As4Bi4SSe8Te3 [Pm] by HSE06+D3(BJ) (remark: doubtful: it includes the strain energy of another functional's geometry) => excess enthalpy over a mechanical mixture of R-3m BiAsSe2Te and R-3m BiAsSe2S 2.216 meV/atom